Simulation summary

A surface Hf atom (bonded to 5 O, and to Cl of the adsorbate; 0.9 Å below the adsorbate-free surface's top heavy atom; one of 2 alike) beside intact adsorbed SiCl4 on clean monoclinic HfO2(001) slab (surface coverage 0.95 nm⁻²) was studied in HSE06 ΔSCF on r2SCAN+rVV10 geometries (remark: its lab check passed, but had no case like this; the surface is metastable, as it has a lower form; at best metastable, as a reacted form is lower; less sure for a transition metal in a compound), where its Hf 4f7/2 chemical shift referenced to the substrate's own Hf 4f7/2 line equals 0.16 eV.